{"formula": "low-density a-InGaZnO4 (ρ = 5.24 g/cm³)", "case": "O atom (bonded to 3 In and 1 Ga at 1.89 to 2.26 Å), defect-free, quenched sample 6", "xc": "r2SCAN with semicore states", "remark": "such values missed their lab check; a learned potential made the glass", "C_Q (e²qQ/h) of ¹⁷O [MHz]": -2.40}